Calculated properties

Formula  Space group  Functional  Remark  Mixing energy relative to Al4Co and Al4Ni in the Cmmm structure [meV atom⁻¹]
Al12CoNi2  C2/m  vdW-DF2  doubtful: it includes the strain energy of another functional's geometry  39.40